Ba2Te2Se3S (Amm2)
functional: PET-MAD-S 1.6 (machine-learned potential)
alloy formation enthalpy from the P4mm parent compounds BaTeSe2 and BaTeS2: 5.793 meV atom⁻¹